Simulation summary

Calculations on one CO molecule in Si30C10O55H30 supercell representing OSG (SiCOH) with 1 terminal methyl per 3 Si (at one cell's lowest site, centred 3.03 Å from the nearest atom of the undisturbed glass, closest contact C to H 2.91 Å) with r2SCAN on r2SCAN+rVV10 geometries (remark: not checked against measurements; the glass is a bond-switching model) yield a solution energy (from the free gas, negative if bound) of -0.07 eV.